crystal	system	theory	remark	ΔVL on adsorption with respect to the adsorbate-free substrate [eV]
dried amorphous SiO2, with strained, exposed Si and 1.4 free OH per nm²	intact adsorbed SiH3(NiPr2), coverage 0.69 per nm²	r2SCAN on r2SCAN+rVV10 geometries	one small patch, and a learned potential made the glass; the surface is metastable, as it has a lower form; at best metastable, as a reacted form is lower	-0.96
amorphous Al$_{2}$O$_{3}$ bearing 7.2 fluorine atoms per square nanometer	intact adsorbed TaCl5, adsorbed at a surface density of 0.90 × 10¹⁴ per cm²	r2SCAN on r2SCAN+rVV10 geometries	one small patch, and a learned potential made the glass; the surface is metastable, as it has a lower form; a bond of the surface opens	-0.12
Si(100)-(2×1), with one H on each dimer atom	reacted H2O2 (split into O (on Si) and H2O (with no bond to the surface)), coverage 0.85 per nm²	r2SCAN on r2SCAN+rVV10 geometries	other products may be lower	-0.06
pristine GaAs (110) facet	reacted ZnEt2 (split into C2H5Zn (on As) and C2H5 (on Ga)), adsorbed at a surface density of 0.74 × 10¹⁴ per cm²	r2SCAN on r2SCAN+rVV10 geometries	other products may be lower	-0.32
NH$_{2}$/NH-terminated β-Si$_{3}$N$_{4}$(0001) with 6.0 NH$_{2}$ nm⁻² and 6.0 NH nm⁻²	adsorbed product of the step N-H* + N-Si(SiCl3)Cl2* → (N)2Si(SiCl3)Cl* + HCl (earlier: Si2Cl6 binds at N-H and loses Cl as HCl; SiCl3 = trichlorosilyl), adsorbed at a surface density of 0.67 × 10¹⁴ per cm²	r2SCAN on r2SCAN+rVV10 geometries	the product may have lower forms	1.57
hydroxylated monoclinic HfO2(-111), with 2.3 terminal OH and 2.3 bridging OH per nm²	adsorbed product of the step O-Hf(C5H5)(NMe2)2* + H2O → O-Hf(C5H5)(NMe2)(OH)* + HNMe2 (earlier: HfCp(NMe2)3 binds at O-H and loses NMe2 as HNMe2), coverage 0.76 per nm²	r2SCAN on r2SCAN+rVV10 geometries	the product may have lower forms	-0.56
pristine AlN (10-10) facet	reacted acetylacetone (enol) (split into C5H7O2 (on Al and N) and H (on N)), adsorbed at a surface density of 1.08 × 10¹⁴ per cm²	r2SCAN on r2SCAN+rVV10 geometries	other products may be lower	0.22
(-111)-oriented monoclinic ZrO$_{2}$ after surface hydroxylation (4.5 × 10¹⁴ OH/cm² in bridging sites)	reacted BuPO3H2 (split into C4H10O3P (on Zr) and H (on O)), adsorbed at a surface density of 0.75 × 10¹⁴ per cm²	r2SCAN on r2SCAN+rVV10 geometries	other products may be lower	-0.13
4H-SiC(0001):H (one H on every first-layer Si)	adsorbed atomic O, adsorbed at a surface density of 1.02 × 10¹⁴ per cm²	r2SCAN on r2SCAN+rVV10 geometries	at best metastable, as a reacted form is lower; a bond of the surface opens	0.06
a-InGaZnO$_{4}$ functionalized with OH at 6.9 groups/nm²	adsorbed product of the step O-Si(SiCl3)Cl2* + H2O → O-Si(SiCl3)Cl(OH)* + HCl (earlier: Si2Cl6 binds at O-H and loses Cl as HCl; SiCl3 = trichlorosilyl), adsorbed at a surface density of 0.86 × 10¹⁴ per cm²	r2SCAN on r2SCAN+rVV10 geometries	one small patch, and a learned potential made the glass; the surface is metastable, as it has a lower form; the product may have lower forms	0.47
GaN(0001) with 75% OH and 25% H$_{2}$O on the top-layer Ga sites	adsorbed product of the step O-H* + SiMe3(NMe2) → O-SiMe3* + HNMe2, adsorbed at a surface density of 0.95 × 10¹⁴ per cm²	r2SCAN on r2SCAN+rVV10 geometries	the slab has an unscreened polarization field; the surface is metastable, as it has a lower form; the product may have lower forms	-0.08